Simulation summary

We ran r2SCAN on La1 Na1 Ni1 in No. 63 and found that its shear modulus is 10 GPa and its Young's modulus is 24 GPa.
When O2 Zn1 Zr4 in No. 63 is calculated with r2SCAN, the elongation of the equilibrium shape is 1.02, the flatness of the equilibrium shape is 1.042, the share of the equilibrium shape on its main form of face is 22 %, the mean surface energy of the equilibrium shape is 1.61 J/m², the formation energy of a 5 nm particle is -1.502 eV per atom and the sphericity of the equilibrium shape is 0.95.